Simulation summary

A surface Co atom (bonded to 9 Co, and to 2 C of the adsorbate; 0.1 Å above the adsorbate-free surface's top heavy atom; one of 2 alike) beside intact adsorbed PhSH on bare Co(0001) slab (surface coverage 1.19 nm⁻²) was studied in r²SCAN ΔSCF on r²SCAN+rVV10 geometries (remark: its lab check passed, but had no case like this; its calibration, in a metal, may not carry over; at best metastable, as a reacted form is lower; about the mean of a spin-split line), where its EB(Co 2p3/2) (EF = 0, calibrated to one experimental line) equals 778.38 eV.